Calculations on La2Mg3Ni2Zn [Cm] with r2SCAN yield an elastic stiffness constant C44 of 52.0 GPa, an elastic stiffness constant C55 of 35.2 GPa, an elastic stiffness constant C66 of 9.8 GPa, an elastic stiffness constant C15 of 3.2 GPa, an elastic stiffness constant C25 of -2.6 GPa and an elastic stiffness constant C35 of 1.7 GPa.

With r2SCAN, we obtain for LaMnInS3 [Pnma] an elastic stiffness constant C11 of 74.9 GPa, an elastic stiffness constant C12 of 35.8 GPa, an elastic stiffness constant C13 of 28.4 GPa, an elastic stiffness constant C22 of 66.9 GPa, an elastic stiffness constant C23 of 27.0 GPa and an elastic stiffness constant C33 of 56.1 GPa.

Calculations on Y2Mn2C3 [C2/m] with r2SCAN yield an elastic stiffness constant C46 of 16.7 GPa.

With r²SCAN+U, we obtain for Mn2Ti3Nb(PO4)6 [R3] an elastic stiffness constant C15 of 0.4 GPa.

With r²SCAN+rVV10, we obtain for Ni2PtTe6 [C2/m] an elastic stiffness constant C11 of 76.7 GPa, an elastic stiffness constant C12 of 25.8 GPa, an elastic stiffness constant C13 of 47.4 GPa, an elastic stiffness constant C22 of 146 GPa, an elastic stiffness constant C23 of 54.1 GPa and an elastic stiffness constant C33 of 96.2 GPa.

With r2SCAN, we obtain for NbPd4 [I4/m] an elastic stiffness constant C11 of 279 GPa, an elastic stiffness constant C12 of 147 GPa, an elastic stiffness constant C13 of 180 GPa, an elastic stiffness constant C33 of 268 GPa, an elastic stiffness constant C44 of 104 GPa and an elastic stiffness constant C66 of 74.8 GPa.

Calculations on Ti2Si [Pnma] with r2SCAN yield an elastic stiffness constant C44 of 109 GPa, an elastic stiffness constant C55 of 59.9 GPa and an elastic stiffness constant C66 of 111 GPa.

Calculations on double perovskite CaFeTi2O6 with r²SCAN+U yield an elastic stiffness constant C11 of 383 GPa, an elastic stiffness constant C12 of 124 GPa, an elastic stiffness constant C13 of 126 GPa, an elastic stiffness constant C33 of 355 GPa, an elastic stiffness constant C44 of 106 GPa and an elastic stiffness constant C66 of 111 GPa.

With r2SCAN, we obtain for TaNi7P2 [I4/mmm] an elastic stiffness constant C11 of 295 GPa, an elastic stiffness constant C12 of 171 GPa, an elastic stiffness constant C13 of 179 GPa, an elastic stiffness constant C33 of 285 GPa, an elastic stiffness constant C44 of 99.8 GPa and an elastic stiffness constant C66 of 42.4 GPa.

Calculations on Sc3Mg2Cu3 [Immm] with r2SCAN yield an elastic stiffness constant C44 of 27.8 GPa, an elastic stiffness constant C55 of 49.3 GPa and an elastic stiffness constant C66 of 43.0 GPa.

Calculations on NaZnHP2O7 [P-1] with r2SCAN yield an elastic stiffness constant C45 of 1.4 GPa, an elastic stiffness constant C46 of 2.7 GPa and an elastic stiffness constant C56 of -1.8 GPa.

With r²SCAN+U, we obtain for Sr2FeTiO6 [P4/mmm] an elastic stiffness constant C11 of 315 GPa, an elastic stiffness constant C12 of 106 GPa, an elastic stiffness constant C13 of 108 GPa, an elastic stiffness constant C33 of 306 GPa, an elastic stiffness constant C44 of 116 GPa and an elastic stiffness constant C66 of 116 GPa.

Calculations on Hf4Fe2In5 [P2/m] with r2SCAN yield an elastic stiffness constant C44 of 72.8 GPa, an elastic stiffness constant C55 of 51.3 GPa, an elastic stiffness constant C66 of 72.0 GPa, an elastic stiffness constant C15 of -15.5 GPa, an elastic stiffness constant C25 of 2.9 GPa and an elastic stiffness constant C35 of 8.7 GPa.

With r2SCAN, we obtain for Sc2Au2Sn [P4/mbm] an elastic stiffness constant C11 of 159 GPa, an elastic stiffness constant C12 of 90.5 GPa, an elastic stiffness constant C13 of 78.5 GPa, an elastic stiffness constant C33 of 138 GPa, an elastic stiffness constant C44 of 56.7 GPa and an elastic stiffness constant C66 of 49.7 GPa.

With r2SCAN, we obtain for Ti2Ni2Cu3 [C2/m] an elastic stiffness constant C46 of 6.4 GPa.

Calculations on C2H8Co3O10S2 [P21/c] with r²SCAN+rVV10 yield an elastic stiffness constant C46 of -2.3 GPa.

Calculations on C34H42Cl2N2 [P-1] with r²SCAN+rVV10 yield an elastic stiffness constant C44 of 7.2 GPa, an elastic stiffness constant C55 of 4.3 GPa, an elastic stiffness constant C66 of 6.8 GPa, an elastic stiffness constant C14 of 1.3 GPa, an elastic stiffness constant C15 of 2.3 GPa and an elastic stiffness constant C16 of 0.4 GPa.

Calculations on La4As3F [Cmmm] with r²SCAN+rVV10 yield an elastic stiffness constant C11 of 105 GPa, an elastic stiffness constant C12 of 23.5 GPa, an elastic stiffness constant C13 of 55.2 GPa, an elastic stiffness constant C22 of 150 GPa, an elastic stiffness constant C23 of 29.4 GPa and an elastic stiffness constant C33 of 115 GPa.

Calculations on SbO(PO4) [P212121] with r2SCAN yield an elastic stiffness constant C11 of 193 GPa, an elastic stiffness constant C12 of 38.2 GPa, an elastic stiffness constant C13 of 65.0 GPa, an elastic stiffness constant C22 of 90.6 GPa, an elastic stiffness constant C23 of 69.5 GPa and an elastic stiffness constant C33 of 145 GPa.

Calculations on NaVSi2O6 pyroxene with r²SCAN+U yield an elastic stiffness constant C11 of 228 GPa, an elastic stiffness constant C12 of 93.1 GPa, an elastic stiffness constant C13 of 54.8 GPa, an elastic stiffness constant C22 of 210 GPa, an elastic stiffness constant C23 of 64.1 GPa and an elastic stiffness constant C33 of 289 GPa.

Calculations on YAg2ScS4 [P2/m] with r2SCAN (remark: elastically unstable) yield an elastic stiffness constant C46 of -1.0 GPa.

With r2SCAN, we obtain for LiCu2O2 [Pnma] an elastic stiffness constant C11 of 186 GPa, an elastic stiffness constant C12 of 48.3 GPa, an elastic stiffness constant C13 of 54.5 GPa, an elastic stiffness constant C22 of 242 GPa, an elastic stiffness constant C23 of 56.0 GPa and an elastic stiffness constant C33 of 169 GPa.

With r2SCAN, we obtain for A-type lutetia [P-3m1] an elastic stiffness constant C11 of 281 GPa, an elastic stiffness constant C12 of 160 GPa, an elastic stiffness constant C13 of 112 GPa, an elastic stiffness constant C33 of 204 GPa, an elastic stiffness constant C44 of 90.9 GPa and an elastic stiffness constant C14 of 61.7 GPa.

With r2SCAN, we obtain for Ti3TaAl2C2 [P3m1] an elastic stiffness constant C11 of 346 GPa, an elastic stiffness constant C12 of 75.9 GPa, an elastic stiffness constant C13 of 79.2 GPa, an elastic stiffness constant C33 of 302 GPa, an elastic stiffness constant C44 of 131 GPa and an elastic stiffness constant C14 of -3.5 GPa.

Calculations on Sc4PtCu3 [R-3m] with r2SCAN yield an elastic stiffness constant C11 of 171 GPa, an elastic stiffness constant C12 of 79.4 GPa, an elastic stiffness constant C13 of 73.8 GPa, an elastic stiffness constant C33 of 175 GPa, an elastic stiffness constant C44 of 41.0 GPa and an elastic stiffness constant C14 of -7.5 GPa.

With r2SCAN, we obtain for Ba2YGaO5 [P21/c] an elastic stiffness constant C44 of 56.7 GPa, an elastic stiffness constant C55 of 36.7 GPa, an elastic stiffness constant C66 of 42.3 GPa, an elastic stiffness constant C15 of 29.9 GPa, an elastic stiffness constant C25 of 8.1 GPa and an elastic stiffness constant C35 of 15.7 GPa.

With r2SCAN, we obtain for La5Zn3 [P4/mmm] an elastic stiffness constant C11 of 66.5 GPa, an elastic stiffness constant C12 of 24.1 GPa, an elastic stiffness constant C13 of 26.6 GPa, an elastic stiffness constant C33 of 49.7 GPa, an elastic stiffness constant C44 of 31.9 GPa and an elastic stiffness constant C66 of 25.8 GPa.

Calculations on CaRuIrC2 [I-4m2] with r2SCAN yield an elastic stiffness constant C11 of 293 GPa, an elastic stiffness constant C12 of 179 GPa, an elastic stiffness constant C13 of 50.3 GPa, an elastic stiffness constant C33 of 149 GPa, an elastic stiffness constant C44 of 10.6 GPa and an elastic stiffness constant C66 of 189 GPa.

Calculations on Mn3NiPt4 [Cmmm] with r2SCAN yield an elastic stiffness constant C11 of 270 GPa, an elastic stiffness constant C12 of 148 GPa, an elastic stiffness constant C13 of 156 GPa, an elastic stiffness constant C22 of 270 GPa, an elastic stiffness constant C23 of 144 GPa and an elastic stiffness constant C33 of 269 GPa.

Calculations on PtSbS4 [C2/m] with r²SCAN+rVV10 yield an elastic stiffness constant C46 of 0.0 GPa.

Calculations on Ta6NiGa2 [P-62m] with r2SCAN yield an elastic stiffness constant C11 of 353 GPa, an elastic stiffness constant C12 of 131 GPa, an elastic stiffness constant C13 of 152 GPa, an elastic stiffness constant C33 of 298 GPa and an elastic stiffness constant C44 of 110 GPa.

Calculations on BaCu [R-3m] with r²SCAN+rVV10 yield an elastic stiffness constant C11 of 42.5 GPa, an elastic stiffness constant C12 of 14.0 GPa, an elastic stiffness constant C13 of 8.3 GPa, an elastic stiffness constant C33 of 26.9 GPa, an elastic stiffness constant C44 of 3.7 GPa and an elastic stiffness constant C14 of 1.7 GPa.